Simulation summary

According to non-spin-polarized r²SCAN+rVV10//rev-vdW-DF2 in VASP, the reaction Ta(CO)* → Ta* + CO* on ε-TaN(10-11) (remark: the same calculation in rev-vdW-DF2 missed its lab check; these minima needn't be the lowest) has a forward activation energy from the local minimum immediately preceding the transition state of 0.998 eV and a reverse barrier height measured from the first local minimum past the saddle point of 0.307 eV.
According to non-spin-polarized r²SCAN+rVV10//rev-vdW-DF2 in VASP, the reaction PH2* → PH* + H* on β-Mo2N(001) (remark: the same calculation in rev-vdW-DF2 missed its lab check; these minima needn't be the lowest) has a forward activation energy from the local minimum immediately preceding the transition state of 0.028 eV and a reverse barrier height measured from the first local minimum past the saddle point of 1.176 eV.
According to non-spin-polarized r²SCAN+rVV10//rev-vdW-DF2 in VASP, the reaction Rh(MeCp)* → Rh(cyclo[C(CH2)CHCHCHCH])* + H* on Rh(100) (remark: the same calculation in rev-vdW-DF2 missed its lab check; these minima needn't be the lowest) has a forward activation energy from the local minimum immediately preceding the transition state of 0.491 eV and a reverse barrier height measured from the first local minimum past the saddle point of 1.014 eV.
At the non-spin-polarized r²SCAN+rVV10//rev-vdW-DF2 in VASP level, the elementary step CH2NC(CH3)NCH* → CHNC(CH3)NCH* + H* on the RuAl(110) surface (remark: the same calculation in rev-vdW-DF2 missed its lab check; these minima needn't be the lowest) shows a forward activation energy from the local minimum immediately preceding the transition state of 0.128 eV and a reverse barrier height measured from the first local minimum past the saddle point of 0.658 eV.